Simulation summary

a free-standing (001) film of 6 cation layers cut from antipolar orthorhombic (Pbca) ZrO2, indexed on a 10.1 × 5.3 × 5.1 Å cell, bare, doped with 1 Ti for Zr per 53 Å² cell, dopants in the second cation layer / r²SCAN on r²SCAN+rVV10 geometries (remark: the same calculation in r2SCAN+rVV10 missed its lab check; includes a lasting rearrangement of the host) / segregation energy from the film's middle (negative if favorable): -0.249 eV per Ti